DFT results

compound & functional & remark & total thermal conductivity (100 K) [W/(m K)] & total thermal conductivity (150 K) [W/(m K)] & total thermal conductivity (200 K) [W/(m K)] & total thermal conductivity (250 K) [W/(m K)] & total thermal conductivity (400 K) [W/(m K)] & total thermal conductivity (500 K) [W/(m K)] \\
\hline
amorphous ZrNiTaP (atomic ratio Zr:Ni:Ta:P = 77:9:6:8) & r²SCAN & a learned potential made the glass; this method failed its lab check & 1.95 & 2.77 & 3.55 & 4.33 & 6.67 & 8.26 \\